DFT results

PBEsol gives the (101) surface plane of RhCu$_2$Al$_3$ (P4/mmm) (film 11.4 angstroms in thickness) a surface energy of 1.76 J/m². PBEsol gives the (110) surface plane of TaNb$_3$Ti$_2$C$_6$ (C2/m) (film 8.9 angstroms in thickness) a surface energy of 2.75 J/m².